Calculated properties

We ran PET-OMat-S (machine-learned potential) on AuPbAlAs2 (Pmmm) (remark: without LO-TO splitting) and found that its highest phonon wavenumber at q = 0 (without LO–TO splitting) is 266 1/cm.
We ran PBEsol+D3(BJ) on ordered In0.25Ga0.75Sb (No. 156) (+1.5% biaxial strain parallel to (0001)) and found that its cell volume per atom is 29.6 Å3/atom.
We ran PBEsol+D3(BJ) on trigonal Te (P3121) (+2% biaxial strain in the (0001) plane, other dimensions held) and found that its min. optical phonon freq. at Γ (imag. as negative) is 77.26 1/cm.
We ran HSE06@PBE on Sn2Hf2S7Se (P3m1) and found that its theoretical minimum vertical band gap is 1.949 eV.
When Sr2RuSnO6 (P4/mmm) is calculated with DFT (r2SCAN) (remark: doubtful: it includes the strain energy of another functional's geometry), the ΔHf is -2.25 eV atom⁻¹.
We ran DFT-PBE on PbRu3O8 (C2/m) (-2% uniaxial strain along [001]) and found that its cell volume per atom is 11.8 Å3/atom.
We ran vdW-DF-cx on CdMnS2 (Cm) (on the lattice of CdZnS2) and found that its magnetic moment per atom is 1.25 μB per atom.
We ran DFT-PBE on Hf2TiWN4 (No. 10) and found that its calculated density is 12.41 g cm⁻³, its mean NN distance is 2.192 Å, its length of lattice vector a is 5.344 Å, its length of lattice vector b is 3.136 Å, its c-axis lattice parameter is 5.469 Å and its β (conventional cell) is 109.7 °.
When CuHFCl (No. 160) (+1% biaxial strain parallel to (0001)) is calculated with PBE+D3(BJ), the theoretical minimum vertical band gap is 1.095 eV.
When Ga2PCl (No. 160) is calculated with DFT-PBE, the me* is 0.25 m_0.
When ordered Zr0.5Hf0.5O2 (No. 115) (uniaxially strained by +3.6% along [110]) is calculated with DFT-PBE, the theoretical minimum vertical band gap is 4.013 eV.
When RuCoNiSi6 (No. 156) is calculated with MACE-MPA-0 (machine-learned potential), the cell volume per atom is 13.8 Å3/atom.
We ran RPBE on SnPb2Se2Te (No. 164) (remark: doubtful: the gap is so narrow that the bands may be crossed or inverted) and found that its theoretical energy gap is 0.10 eV.
We ran DFT (r2SCAN) on Tl2Cr4O9 (P-3c1) and found that its magnetic moment per atom is 0.80 μB per atom.
When anatase-type SnO2 (I41/amd) (+2.4% biaxial strain in the (001) plane, other dimensions held) is calculated with revPBE+D3(BJ), the theoretical minimum vertical band gap is 1.533 eV. When unstrained SnO2 (rutile, P42/mnm) is measured, the band gap is 3.7 eV.
We ran DFT (r2SCAN) on CsLuC2O6 (No. 15) (+2% strain along [100], no Poisson relaxation) and found that its mean NN distance is 1.550 Å, its distance from oxygen to the closest atom in its first coordination shell is 1.288 Å and its d_max from O to its first coordination shell is 1.292 Å.